As2 Ca1 Cs2 Mg1 (space group No. 115) by HSE → calculated bandgap energy 1.87 eV
TaN (space group P-62m), +1.6% biaxial strain in the (0001) plane by HISS+SOC → calculated bandgap energy 0.00 eV [expt.: unstrained TaN (ε, hexagonal, P-62m): band gap 0 eV (a metal, no gap)]
NaYOsH6 (space group F-43m) by r2SCAN+rVV10+SOC → calculated bandgap energy 2.99 eV
C3 Si2 Zr1 (space group No. 44), under uniaxial strain of +1.5% in the [010] direction by AM05 → calculated bandgap energy 0.24 eV
In2 Mg3 Se6 (space group No. 146) by DD-RSH-CAM → calculated bandgap energy 2.36 eV
Ca5 Se4 Te1 (space group No. 87) by MN15-L → calculated bandgap energy 2.39 eV
Sr2PdPtCd6 (space group Amm2) by GGA-PBEsol → calculated bandgap energy 0.00 eV
Al1 As1 Ga3 Sb3 (space group No. 6) by HISS → calculated bandgap energy 0.56 eV